| crystal | space group | system | method | remark | result |
|---|---|---|---|---|---|
| KSrMg₄ | F-43m, #216 | - | HSE06 | - | computed band gap 0.00 eV |
| BaSrPd₂Si₂Ge₄ | Amm2, #38 | - | vdW-DF3-opt1 | - | V/N 20.3 Å³/atom |
| Mg₂BeTe₃ | Cc, #9 | - | r2SCAN+D3(BJ)-ATM | - | computed band gap 2.74 eV |
| Pb3Sn2S3Se2 | R3m | at 2 GPa | N12 | - | minimum optical phonon frequency ω_min at the Γ point (imaginary modes negative) 23.03 1/cm |
| TiOs2Sn | Fm-3m | - | HSE06 | - | computed band gap 0.68 eV |
| BaCu₂AsP | I4mm, #107 | in the BaRh₂AsP lattice | r2SCAN | - | bulk resistivity at room temperature 29.5 micro-ohm cm |
| tetragonal LaVO4 | I41/amd | +1% uniaxial strain along [001] | PBEsol | - | average strain perpendicular to the loading direction -0.318 % |
| ScPt₅Al₂ | I4/mmm, #139 | - | PBEsol | - | V/N 14.8 Å³/atom |
| Mo2In3Sb | Fmm2 | - | rSCAN | doubtful: it includes the strain energy of another functional's geometry | formation enthalpy 0.12 eV/atom |
| HgZn₂SSe₂ | P3m1, #156 | - | r2SCAN | - | formation enthalpy -0.64 eV/atom |
| Ca2Pt3Cu | R-3m | - | r2SCAN | - | V/N 18.0 Å³/atom |
| BaMgSiSn₂ | I-4m2, #119 | - | r2SCAN | - | formation enthalpy -0.30 eV/atom |
| MnFeGa | I4mm, #107 | - | PBEsol | without LO-TO splitting | top zone-centre optical mode 267 1/cm |
| MgPb₃O₄ | P-43m, #215 | - | PBEsol | - | V/N 18.8 Å³/atom |
| NaGaSe₂ | I-42d, #122 | - | r2SCAN | - | minimum optical phonon frequency ω_min at the Γ point (imaginary modes negative) 57.73 1/cm |
| PbGe₇ | R3, #146 | - | PET-OMat-S (machine-learned potential) | - | bulk elastic modulus 45 GPa |